Computed values

formula	case	theory	remark	energy of the transition state relative to the gas-phase reactant [eV]
reaction Mo(CH2CHCH2)Cp(CO)2* → Mo(CH2CHCH2)Cp(CO)* + CO* on Mo(321) precovered with 6.6 CO per nm²	surface cell area 1.67 nm²	RPBE//rev-vdW-DF2	the saddle has no imaginary mode on a rigid slab; any barrier to entering the layer is left out; the saddle is mainly another motion than the bond's breaking	-0.41
the reaction Si2Cl6* → 2 SiCl3* on Si-terminated tetragonal MoSi2(112) precovered with 3.2 PF3 per nm²	1.24 nm² cell	rev-vdW-DF2	this method missed its lab check on clean surfaces' barriers; a lower path may have been missed; only an estimate, as no saddle converged	-0.08